DFT results

hybrid DFT (HSE06) gives monoclinic In₅GaSb₆ (No. 5) a computed min. direct gap of 0.301 eV and a hole effective mass (harmonic mean over directions) of 0.046 mₑ. vdW-DF2 predicts that N substituting for S in Li2PbSnS2Se2 (C2) (1 in 8) has a computed largest Eg near the Fermi energy of 1.729 eV and a computed highest occupied to lowest unoccupied eigenvalue gap of 0.000 eV.